Crystal & Space group & Functional & DOS at the Fermi level [per eV per atom] \\
\hline
orthorhombic YAu$_6$Zn$_6$ & Immm & DFT (r2SCAN) & 0.30 \\